Crystal & Symmetry & Case & Theory & Mean surface energy [J/m²] & Mean tensile surface stress averaged over directions [N/m] \\
\hline
(001)-oriented NiPd2Zn3 surface & P4/mmm & top layer Zn, then Ni and, on the other side, top layer Pd, then Zn and Pd & r²SCAN & 1.72 & 1.2 \\